compound & symmetry & system & method & remark & ΔBE(Se 3d) vs. defect-free bulk [eV] \\
\hline
2H-WSe2 & P63/mmc & Cl on Se's site next to Cl on Se's site, 2H polytype, at the measured lattice, charge 0, atom: Se with 3 W at 2.52 to 2.55 Å and 1 Cl at 3.24 Å, 3.2 Å from the defect & PBEsol ΔSCF on r2SCAN geometries & such values missed their lab check, which had only other elements & 0.05 \\